Relaxed structures from a DFT study of the reaction Si2Cl6* → SiCl2SiCl3* + Cl* on Ni-terminated δ-Ni2Si(100) (axes b < a < c) precovered with 1.9 PF3 per nm²

They can include metastable forms and reference structures, such as a clean host or a free molecule. Learned potentials proposed many of the starting structures, and made any amorphous part.

A slab (F6Ni48P2Si24), relaxed in rev-vdW-DF2 with the first 32 atoms held:
80
Lattice="10.2355 0 0 -0.551 10.2207 0 0 0 25" pbc="T T F"
Ni 0.311 1.679 6
Ni 7.85 4.234 6
Ni 5.154 6.789 6
Ni 2.457 9.344 6
Ni 4.737 0.949 6.646
Ni 2.041 3.504 6.646
Ni 9.58 6.059 6.646
Ni 6.883 8.614 6.646
Si 9.008 0.055 6.872
Si 6.311 2.61 6.872
Si 3.615 5.165 6.872
Si 0.918 7.72 6.872
Si 2.542 1.332 7.232
Si -0.155 3.887 7.232
Si 7.384 6.443 7.232
Si 4.687 8.998 7.232
Ni 8.507 2.226 7.459
Ni 5.81 4.782 7.459
Ni 3.114 7.337 7.459
Ni 0.417 9.892 7.459
Ni 6.777 0.401 8.104
Ni 4.081 2.956 8.104
Ni 1.384 5.511 8.104
Ni 8.923 8.067 8.104
Ni 0.762 2.154 8.508
Ni 8.3 4.709 8.508
Ni 5.604 7.264 8.508
Ni 2.907 9.819 8.508
Ni 9.268 0.329 9.154
Ni 6.571 2.884 9.154
Ni 3.874 5.439 9.154
Ni 1.178 7.994 9.154
Si 4.992 1.226 9.317
Si 2.298 3.775 9.338
Si 9.842 6.328 9.318
Si 7.144 8.89 9.322
Si 8.727 2.456 9.796
Si 6.035 5.021 9.787
Si 3.341 7.574 9.786
Si 0.635 10.124 9.796
Ni 2.771 1.578 9.918
Ni 0.078 4.13 9.919
Ni 7.618 6.688 9.91
Ni 4.92 9.244 9.911
Ni 4.489 3.411 10.537
Ni 1.817 5.943 10.537
Ni 7.173 0.832 10.575
Ni 9.331 8.486 10.575
Ni 0.348 1.716 11.04
Ni 7.884 4.266 11.051
Ni 5.194 6.831 11.052
Ni 2.488 9.382 11.051
Ni 4.712 0.928 11.534
Ni 9.558 6.031 11.536
Ni 6.869 8.599 11.544
Ni 2.016 3.479 11.569
Si 2.523 1.311 12.245
Ni 8.487 2.194 12.231
Si 6.245 2.546 12.198
Si -0.175 3.868 12.247
Ni 5.782 4.76 12.232
Si 7.372 6.43 12.224
Ni 3.094 7.309 12.23
Si 0.859 7.652 12.181
Si 4.676 8.986 12.226
Ni 0.386 9.87 12.235
Si 8.382 10.195 12.248
Si 3.542 5.09 12.279
Ni 4.045 2.911 12.884
Ni 1.339 5.476 12.883
Ni 6.731 0.378 12.967
Ni 8.904 8.017 12.967
P 6.503 0.475 15.024
P 9.03 7.836 15.031
F 5.151 1.069 15.59
F 0.064 7.115 15.641
F 7.931 7.031 15.827
F 7.497 1.337 15.893
F 9.061 9.129 15.938
F 5.985 9.375 15.889
